{"formula": "Ru(CH3C(CH)C(CH2)CH3)(CO)3 adsorbed on Ru(0001)", "xc": "r²SCAN+rVV10//rev-vdW-DF2", "remark": "the same calculation in rev-vdW-DF2 missed its lab check", "formation energy relative to Ru(s), CH4(g), H2O(g) and H2(g) [eV]": 8.58}